DFT results

At the r2SCAN meta-GGA level, CaLaSi4 (P6/mmm, hexagonal) shows a ΔH_f of -0.49 eV per atom.
At the r2SCAN+rVV10 level, Rb2TlPo6 (P4/mmm, tetragonal) shows a magnetic moment per atom of 0.00 μ_B/atom.
According to DFT (PBE), ZrTiSn (I4/mmm, tetragonal) has a ΔH_f of -0.44 eV per atom.
At the r2SCAN+rVV10 level, K2NaIrF6 (Fm-3m, cubic) shows a ΔH_f of -2.56 eV per atom.